DFT results

Compound; Symmetry; Theory; Result
Ir2Si; Pnma; r2SCAN; net spin moment 0.0 μB per atom
CaSbO2Cl; P2_1/m; r2SCAN+rVV10; calculated band-gap energy 3.7 eV